Simulation summary

crystal	space group	theory	avg. distance from I to its 14 NNs [Å]
Rb3Cs3Cl3I2Br	Cmm2	GGA-PBEsol	3.911